Simulation summary

PdCu3Zn4 (P4/mmm, #123) by r²SCAN -> interband ε2 at 0.5 eV 42, interband ε2 at 0.75 eV 24, interband ε2 at 1 eV 11, interband ε2 at 1.25 eV 4.2, interband ε2 at 1.5 eV 2.7, interband ε2 at 2 eV 1.4
Ti3RhGa2 (P4/mmm, #123) by r²SCAN -> interband ε2 at 0.5 eV 36, interband ε2 at 0.75 eV 40, interband ε2 at 1 eV 38, interband ε2 at 1.25 eV 34, interband ε2 at 1.5 eV 28, interband ε2 at 2 eV 22